Computed values

Co (Fd-3m); DFT (PBE); magnetic moment 1.72 μB per atom; vs experiment: Co (P63/mmc): saturation moment per atom 1.72 μB (from saturation magnetisation)
CoFe, slab model of the (110) surface, about 12 Å thick; DFT-LDA; magnetic moment 2.14 μB per atom